Calculated properties

Sr2Pd4GeBi3 (P-4m2) by DFT (r2SCAN) -> mean atomic volume 24.2 Å3/atom
NiW3(PO4)6 (P1) by r²SCAN+U -> bulk modulus K 60 GPa
C14H14F2N2NiO10S2 (P-1) by r²SCAN+rVV10 -> distance to the convex hull 237 meV atom⁻¹, atomisation energy per atom 4.85 eV/atom, density ρ 2.04 g/cm³
Cs3Y2NpS6 (C2/m) by r²SCAN+rVV10 -> distance to the convex hull 4 meV atom⁻¹, atomisation energy per atom 4.96 eV/atom, density ρ 4.76 g/cm³, E_form (SOC) -2.076 eV/atom
Sr6Co3ScO12 (P1) by r²SCAN+U -> magnetic moment per atom 0.00 μB/atom
ZrV2 (P63/mmc) by DFT (r2SCAN) -> EFG tensor eigenvalue Vzz for Zr -2.20 ×10²¹ V/m², electric field gradient asymmetry η at the zirconium nucleus 0.00, magnitude of CQ(Zr) 9.35 MHz, highest pure quadrupole resonance frequency of zirconium 2.80 MHz
LiMg2RuH7 (P63/mmc) by DFT (r2SCAN) -> modulus of elasticity in shear 41.4 GPa, modulus of elasticity 101 GPa, transverse contraction ratio 0.21, density ρ 2.71 g/cm³, bulk modulus 58.3 GPa, universal anisotropy index (5G_V/GR + KV/KR − 6) 0.13
LaTi11O20 (P-1) by r²SCAN+U -> energy separation to the next valence band of the same spin 0.00 eV
CuSc5S4 (C2/m) by DFT (r2SCAN) -> average net Bader charge per Cu atom -1.79 e, average net Bader charge per Sc atom 1.62 e, average net Bader charge per S atom -1.57 e
Y2RhIr (P4/mmm) by DFT (r2SCAN) -> mean atoms-in-molecules (AIM) basin volume for Y 14.1 Å³, mean atoms-in-molecules (AIM) basin volume for Rh 24.4 Å³, mean atoms-in-molecules (AIM) basin volume for Ir 27.2 Å³
KHgOCl (Pmma) by r²SCAN+rVV10 -> mean atomic volume 26.4 Å3/atom
C9H16O4 (P-1) by r²SCAN+rVV10 shifted to the HSE06 gap -> zero-frequency electronic refractive index 1.59, ε∞ 2.52, refractive index n (λ = 589 nm) 1.60, Δn(λ → ∞) 0.089, birefringence (λ = 589 nm) 0.093, Vd 66